Computed values

r²SCAN predicts that a Rb2S4Zn3(010) slab (Ibam, #72) (Zn termination above 2 S, from the bulk band edges) has an electron affinity of 2.13 eV.
HSE06 predicts that a BiCaO6Ru(2-1-12) slab (P-31c, #163) (O termination above half a layer of CaO2 and O, from the bulk band edges) has an electron affinity of 5.03 eV.
HSE06 predicts that the (10-11) surface of Sc6MoO12 (R-3) (ending in 2 O over Sc, from the bulk band edges) has an electron affinity of 4.11 eV.
HSE06 predicts that a BiCa2(101) slab (I4/mmm, #139) (Ca termination above Ca and Bi, from the bulk band edges) has an electron affinity of 2.52 eV.
HSE06 predicts that the (301) surface of FeSbO2F2 (C2/c) (ending in FeSbO2F2 over FeSbO2F2, from the bulk band edges) has an electron affinity of 5.19 eV.
r²SCAN predicts that a stannite copper manganese tin selenide(103) slab (I-42m, #121) (half a layer of Cu termination above Se and Sn, from the bulk band edges) has an electron affinity of 5.00 eV.
r²SCAN gives an ordered CuIn0.5Al0.5Se0.5S1.5(10-1) slab (P1, #1) (Cu termination above Se, from the bulk band edges) an electron affinity of 4.33 eV.
HSE06 gives a Ca2O12Si4Zr(100) slab (P21/m, #11) (Ca termination above 4 O, 4 Si, 2 O, O, O, 4 O and Ca2Zr2, from the bulk band edges) an electron affinity of 2.59 eV.
r²SCAN predicts that a Ca3Ga2O6(001) slab (I4/mmm, #139) (O termination above Ca, from the bulk band edges) has an electron affinity of 2.63 eV.
HSE06 gives a RhSiTe(100) slab (P21/c, #14) (Te termination above Rh, from the bulk band edges) an electron affinity of 4.41 eV.
HSE06 gives an ordered ZnSn0.5Ge0.5N2(110) slab (Pmn21, #31) (Sn termination above N, from the bulk band edges) an electron affinity of 3.60 eV.
r²SCAN gives a K4O12SrU3(100) slab (Im-3m, #229) (K4O2 termination above O, from the bulk band edges) an electron affinity of 1.93 eV.
r²SCAN+rVV10 gives the (011) surface of Si2NCl5 (P21/c) (ending in Cl over Cl, Cl, Cl and Si2Cl, from the bulk band edges) an electron affinity of 1.94 eV.
r²SCAN gives the (100) surface of K2CuF4 (Cmce) (ending in F over K, from the bulk band edges) an electron affinity of 2.77 eV.
HSE06 gives an Ag2F2O6Se2Zr(010) slab (Cmce, #64) (AgO termination above Se, from the bulk band edges) an electron affinity of 2.09 eV.
HSE06 gives a S5Y2Zr(001) slab (Pnma, #62) (S termination above 3 S, from the bulk band edges) an electron affinity of 4.59 eV.
HSE06 gives the (01-12) surface of delafossite CuGaO2 (R-3m) (ending in O over CuGa, from the bulk band edges) an electron affinity of 3.35 eV.
HSE06 predicts that an As4Cu2Mg2Sr3(10-12) slab (P-3m1, #164) (half a layer of Sr termination above Cu, from the bulk band edges) has an electron affinity of 1.82 eV.
r²SCAN gives an Au3Sb4Y3(100) slab (I-43d, #220) (2 Sb termination above Y2Au2, from the bulk band edges) an electron affinity of 3.92 eV.
r²SCAN gives a stannite-type CuInS4Zn2(001) slab (half a layer of Zn termination above 2 S, from the bulk band edges) an electron affinity of 3.82 eV.
r²SCAN predicts that a BaBiLaO6Sr(001) slab (P-1, #2) (O termination above O and LaBi, from the bulk band edges) has an electron affinity of 2.61 eV.
r²SCAN gives a BaF4(010) slab (P21/m, #11) (BaF4 termination above BaF4, from the bulk band edges) an electron affinity of 5.92 eV.
HSE06 gives the (01-12) surface of Sr3MgPtO6 (R-3c) (ending in O over SrMg, from the bulk band edges) an electron affinity of 0.66 eV.
HSE06 gives the (10-11) surface of Ca2MgO3 (P-3m1) (ending in half a plane of Ca over O and Ca, from the bulk band edges) an electron affinity of -1.29 eV.
HSE06 gives the (110) surface of In2AsP (I-42d) (ending in In2AsP over In2AsP, from the bulk band edges) an electron affinity of 4.48 eV.
HSE06 predicts that a Ga3N5Sr3(10-1) slab (P-1, #2) (Sr termination above Ga, from the bulk band edges) has an electron affinity of 0.51 eV.
HSE06 gives a chromium(III) sulfate(01-12) slab (R-3, #148) (O termination above O and O, from the bulk band edges) an electron affinity of 4.97 eV.
r²SCAN predicts that the (11-20) surface of La3WO6(BO3) (P63) (ending in La over La and 2 O, from the bulk band edges) has an electron affinity of 1.46 eV.
HSE06 gives the (100) surface of Ir4Ge5 (P-4c2) (ending in Ge over Ge and 4 Ir, from the bulk band edges) an electron affinity of 4.08 eV.
HSE06 gives an AuLi3S2(011) slab (Ibam, #72) (half a layer of Li termination above S, from the bulk band edges) an electron affinity of 2.74 eV.
HSE06 gives an ordered Sr0.5Ca0.5ZnF4(101) slab (I-4, #82) (F termination above Zn, F, F and SrF, from the bulk band edges) an electron affinity of 2.31 eV.
r²SCAN+U predicts that a F6MoNaRb2(110) slab (Fm-3m, #225) (2 F termination above Rb2NaMoF2, from the bulk band edges) has an electron affinity of 1.25 eV.